Within r2SCAN+rVV10, the Br₁₈Cs₆InPb₅(110) surface (P-1) is found to have a surface energy of 0.25 J/m².

the AlGaK₂Te₄(110) surface (I-42m) was studied in r2SCAN+rVV10 (remark: may be polar), where its surface energy equals 0.83 J/m².

the O₁₁P₂Si₃(01-12) surface (P-3c1) was studied in r2SCAN+rVV10, where its surface energy equals 1.64 J/m².

the Mo₂Si₂Zn(100) surface (P4/mbm) was studied in DFT (r2SCAN), where its surface energy equals 2.02 J/m².